Calculated properties

Calculations on copper manganese tin selenide (space group Amm2) with PBEsol yield a volume of 24 Å³ per atom.

With r²SCAN, we obtain for Al4C2Si (space group R3m) a volume of 14 Å³ per atom.